Calculated properties

crystal; theory; remark; activation barrier from the adsorbed reactant [eV]; energy of the transition state relative to the gas-phase reactant [eV]
surface reaction Al(CH3CH(CH2)CH3)Br2(ads) → AlBr2(ads) + CH3CH(CH2)CH3(ads) on Al-terminated γ-TiAl(110); rev-vdW-DF2; "this method missed its lab check; the saddle has no imaginary mode on a rigid slab"; 0.34; -1.62